Simulation summary

Q: What does HSE06 give for Be on Al's site next to a vacancy of N in wurtzite AlN in P63mc (charge -1, spin 1/2, about Cs symmetry, nucleus: Al with 4 N at 1.86 to 1.91 Å, 5.86 Å from the atom with the most spin, mean of 2 alike) (remark: the isotropic part lacks core polarization)?
A: The isotropic ²⁷Al hyperfine coupling a is 16.0 MHz and the axial ²⁷Al hyperfine coupling b (A∥ = a + 2b) is 1.41 MHz.

Q: What does PBEsol on HSE06 geometries give for Co on Al's site in α-Al2O3 in R-3c (charge -2, spin 1, about C3 symmetry, nucleus: Al with 6 O at 1.90 to 1.93 Å, 2.6 Å from the atom with the most spin) (remark: the isotropic part lacks core polarization)?
A: The isotropic ²⁷Al hyperfine coupling a is -1.76 MHz and the axial ²⁷Al hyperfine coupling b (A∥ = a + 2b) is 0.93 MHz.